Calculated properties

Co1 Hf2 Pt2 Si4 (Imm2, no. 44)
functional: DFT (PBEsol)
volume: 16.6 Å³ per atom

Ca1 Mg1 Mn1 O4 (Fmm2, no. 42)
functional: DFT (PBEsol)
remark: doubtful
calculated band gap: 0.75 eV

C1 Zr3 (R-3c, no. 167), constrained to the Zr3O lattice
functional: DFT (PBEsol)
mean distance to the nearest neighbour: 2.252 Å
mean distance from the C site to its 6 nearest neighbours: 2.252 Å

Mo1 O4 W1 (P-6m2, no. 187)
functional: PBE+D3(BJ)
lattice constant a: 2.818 Å
lattice constant c: 10.02 Å
density: 8.283 g/cm³
mean distance to the nearest neighbour: 2.039 Å